Compound	Symmetry	Functional	Remark	E − E(P-31m) [meV per atom]
HfCl3	R-3, No. 148	rSCAN	doubtful: it includes the strain energy of another functional's geometry	-0.06